SOGGA run on AlIn2Sb3 in Pmmn, (100) facet, 5.0 Å film finished: E_surf = 0.39 J m⁻²